Calculated properties

Task: estimate the HSE06-D3(BJ) on r2SCAN+rVV10 geometries result for a 4-layer stack of MoS2 in AbA CaC AbA BcB stacking (sites lettered from the bottom, anions in capitals) (remark: not checked against measurements).
Answer: electrostatic potential difference (vacuum above minus vacuum below) -51.2 mV and 2D electric polarization along the upward surface normal -0.453 pC/m

Q: What does rev-vdW-DF2 give for a parallel bilayer of H-WTe2 on H-MoTe2 in AbA CaC stacking (sites lettered from the bottom, anions in capitals, strained to a common lattice) (remark: not checked against measurements)?
A: The electrostatic potential difference (vacuum above minus vacuum below) is 100.0 mV, the interlayer shear mode (SM) frequency for rigid layers is 15.4 cm⁻¹ and the rigid-layer compressional mode frequency is 23.5 cm⁻¹.

Q: What does rev-vdW-DF2 give for a bilayer van der Waals heterostructure of PtSe2 on GaSe in the antiparallel AbbA AcB configuration (stacking written from the bottom layer up, anion sites capitalized, lattice mismatch fully accommodated by strain) (remark: not checked against measurements)?
A: The electrostatic potential difference (vacuum above minus vacuum below) is -100.4 mV.

Task: estimate the HSE06-D3(BJ) on r2SCAN+rVV10 geometries result for a parallel bilayer of CdI2-type CaCl2 on InSe midway between AbbA BcA and AbbA CaB stacking (stacking written from the bottom layer up, anion sites capitalized, lattice mismatch fully accommodated by strain) (remark: not checked against measurements).
Answer: electrostatic potential difference (vacuum above minus vacuum below) 68.3 mV

Q: What does optB86b-vdW give for a parallel bilayer of GaSe-type AlTe on InSe in AbbA BccB stacking (stacking written from the bottom layer up, anion sites capitalized, lattice mismatch fully accommodated by strain) (remark: not checked against measurements)?
A: The electrostatic potential difference (vacuum above minus vacuum below) is 141.2 mV, the interlayer shear mode (SM) frequency for rigid layers is 13.4 cm⁻¹ and the rigid-layer compressional mode frequency is 24.2 cm⁻¹.

Q: What does rev-vdW-DF2 give for a bilayer of PtSSe (S-Pt-Se from the bottom) on H-MoTe2 midway between AbA BcA and AbA CaB stacking (sites lettered from the bottom, anions in capitals, strained to a common lattice) (remark: not checked against measurements)?
A: The electrostatic potential difference (vacuum above minus vacuum below) is 309.8 mV.

Q: What does rev-vdW-DF2 give for bilayer H-MoSTe (top, S-Mo-Te upward)/MoSe2 (bottom) with stacking order AbA CbC (stacking written from the bottom layer up, anion sites capitalized, lattice mismatch fully accommodated by strain) (remark: not checked against measurements)?
A: The electrostatic potential difference (vacuum above minus vacuum below) is 1324.0 mV, the interlayer shear mode (SM) frequency for rigid layers is 16.5 cm⁻¹ and the rigid-layer compressional mode frequency is 28.2 cm⁻¹.

Q: What does optB86b-vdW give for a bilayer of GaSe-type Ga2SSe (Se-Ga-Ga-S from the bottom) on H-MoTe2 in AbA CaaC stacking (stacking written from the bottom layer up, anion sites capitalized, lattice mismatch fully accommodated by strain) (remark: not checked against measurements)?
A: The electrostatic potential difference (vacuum above minus vacuum below) is -176.3 mV, the interlayer shear mode (SM) frequency for rigid layers is 13.2 cm⁻¹ and the rigid-layer compressional mode frequency is 25.0 cm⁻¹.

Task: estimate the optB86b-vdW result for a bilayer of α-In2Se3-type In2S3 (fourfold side down) in AbBcA BaAcB stacking (sites lettered from the bottom, anions in capitals) (remark: not checked against measurements; rough, as the gap is nearly or fully closed; a layer's own planes slip at some shifts, so it may keep its form only by symmetry).
Answer: electrostatic potential difference (vacuum above minus vacuum below) -2599.8 mV, interlayer shear mode (SM) frequency for rigid layers 15.3 cm⁻¹ and rigid-layer compressional mode frequency 26.3 cm⁻¹

Q: What does optB86b-vdW give for a 180°-twisted SnSe2 bilayer with AbC AcB stacking (out-of-plane pressure of 8 GPa, stacking labeled bottom to top, anions in uppercase) (remark: not checked against measurements)?
A: The electrostatic potential difference (vacuum above minus vacuum below) is 72.5 mV, the interlayer shear mode (SM) frequency for rigid layers is 36.2 cm⁻¹, the rigid-layer compressional mode frequency is 61.3 cm⁻¹ and the change in average atomic-site electrostatic potential from the bottom layer to the top layer is 79.6 mV.

Q: What does HSE06-D3(BJ) on r2SCAN+rVV10 geometries give for a 180°-twisted SnS2 bilayer with AbC AcB stacking (stacking written from the bottom layer up, anion sites capitalized) (remark: not checked against measurements)?
A: The electrostatic potential difference (vacuum above minus vacuum below) is 5.6 mV.

Q: What does HSE06-D3(BJ) on r2SCAN+rVV10 geometries give for an antiparallel bilayer of PtS2 on HfS2 in AbC CbA stacking (stacking written from the bottom layer up, anion sites capitalized, lattice mismatch fully accommodated by strain) (remark: not checked against measurements)?
A: The electrostatic potential difference (vacuum above minus vacuum below) is 74.8 mV.

Q: What does optB86b-vdW give for a bilayer of H-MoSTe (S-Mo-Te from the bottom) on WSe2 midway between AbA BcB and AbA CaC stacking (stacking written from the bottom layer up, anion sites capitalized, lattice mismatch fully accommodated by strain) (remark: not checked against measurements)?
A: The electrostatic potential difference (vacuum above minus vacuum below) is 1338.2 mV.

Q: What does HSE06-D3(BJ) on r2SCAN+rVV10 geometries give for a WSe2 multilayer with 3 layers ordered AbA, CaC, AbA from bottom to top (stacking written from the bottom layer up, anion sites capitalized) (remark: not checked against measurements)?
A: The electrostatic potential difference (vacuum above minus vacuum below) is 0.0 mV and the 2D electric polarization along the upward surface normal is 0.000 pC/m.

Q: What does optB86b-vdW give for a bilayer of GaSe-type In2SSe (Se-In-In-S from the bottom) on InSe in AbbA BccB stacking (stacking written from the bottom layer up, anion sites capitalized, lattice mismatch fully accommodated by strain) (remark: not checked against measurements)?
A: The electrostatic potential difference (vacuum above minus vacuum below) is -245.1 mV, the interlayer shear mode (SM) frequency for rigid layers is 13.2 cm⁻¹ and the rigid-layer compressional mode frequency is 23.9 cm⁻¹.

Q: What does HSE06-D3(BJ) on r2SCAN+rVV10 geometries give for a stack of α-In2Se3 (fourfold side down), α-In2Se3 (fourfold side up) and α-In2Se3 (fourfold side down) (bottom to top) in AbBcA BaCcB CaAbC stacking (stacking written from the bottom layer up, anion sites capitalized) (remark: not checked against measurements)?
A: The electrostatic potential difference (vacuum above minus vacuum below) is -1383.8 mV and the 2D electric polarization along the upward surface normal is -12.252 pC/m.

Task: estimate the optB86b-vdW result for a 180°-twisted PtS2 bilayer with AbC AcB stacking (strain: -4% biaxial, stacking order: bottom → top, anions: uppercase) (remark: not checked against measurements).
Answer: electrostatic potential difference (vacuum above minus vacuum below) 87.8 mV, interlayer shear mode (SM) frequency for rigid layers 18.1 cm⁻¹, rigid-layer compressional mode frequency 27.4 cm⁻¹ and change in average atomic-site electrostatic potential from the bottom layer to the top layer 80.3 mV

Q: What does rev-vdW-DF2 give for a parallel bilayer of SnS2 on H-MoTe2 in AbA CaB stacking (sites lettered from the bottom, anions in capitals, strained to a common lattice) (remark: not checked against measurements; rough, as the gap is nearly or fully closed)?
A: The electrostatic potential difference (vacuum above minus vacuum below) is -226.2 mV, the interlayer shear mode (SM) frequency for rigid layers is 13.1 cm⁻¹ and the rigid-layer compressional mode frequency is 27.1 cm⁻¹.

Task: estimate the optB86b-vdW result for a bilayer of WSSe (Se-W-S from the bottom) on MoSSe (Se-Mo-S from the bottom) midway between AbA BaB and AbA CbC stacking (stacking written from the bottom layer up, anion sites capitalized, lattice mismatch fully accommodated by strain) (remark: not checked against measurements).
Answer: electrostatic potential difference (vacuum above minus vacuum below) -1350.1 mV

Task: estimate the rev-vdW-DF2 in Quantum ESPRESSO on VASP's geometries result for an antiparallel bilayer of GaS on H-MoTe2 in AbA BaaB stacking (stacking written from the bottom layer up, anion sites capitalized, lattice mismatch fully accommodated by strain) (remark: not checked against measurements).
Answer: electrostatic potential difference (vacuum above minus vacuum below) -9.9 mV

Q: What does HSE06-D3(BJ) on r2SCAN+rVV10 geometries give for an AbbA CbA-stacked antiparallel heterobilayer of HfS2 on GaS (stacking written from the bottom layer up, anion sites capitalized, lattice mismatch fully accommodated by strain) (remark: not checked against measurements)?
A: The electrostatic potential difference (vacuum above minus vacuum below) is -3.1 mV.

Q: What does rev-vdW-DF2 give for a 0°-aligned MoSe2/MoSe2 bilayer (bottom layer AbA, top layer BcB) (out-of-plane pressure of 4 GPa, stacking labeled bottom to top, anions in uppercase) (remark: not checked against measurements)?
A: The electrostatic potential difference (vacuum above minus vacuum below) is -97.8 mV, the interlayer shear mode (SM) frequency for rigid layers is 27.8 cm⁻¹, the rigid-layer compressional mode frequency is 47.7 cm⁻¹, the energy splitting of the two highest occupied bands at K is 112 meV and the change in average atomic-site electrostatic potential from the bottom layer to the top layer is -92.7 mV.

Q: What does optB86b-vdW give for a bilayer of H-WSTe (Te-W-S from the bottom) on WSe2 in AbA CaC stacking (sites lettered from the bottom, anions in capitals, strained to a common lattice) (remark: not checked against measurements)?
A: The electrostatic potential difference (vacuum above minus vacuum below) is -1270.9 mV, the interlayer shear mode (SM) frequency for rigid layers is 15.1 cm⁻¹ and the rigid-layer compressional mode frequency is 24.7 cm⁻¹.

Task: estimate the HSE06-D3(BJ) on r2SCAN+rVV10 geometries result for single-layer PtS2 stacked on single-layer GaS in the parallel AbbA BcA arrangement (stacking written from the bottom layer up, anion sites capitalized, lattice mismatch fully accommodated by strain) (remark: not checked against measurements).
Answer: electrostatic potential difference (vacuum above minus vacuum below) -145.2 mV